Computed values

Crystal	Space group	System	Functional	Remark	Result
rhombohedral BaCrF₆	#166	-1% (0001) biaxial strain	MVS	-	magnetic moment 0.25 μ_B/atom
orthorhombic Na₂ZnSiS₂Se₂	#42	-	r2SCAN	without LO-TO splitting	maximum zone-center phonon frequency (no LO-TO splitting) 487 1/cm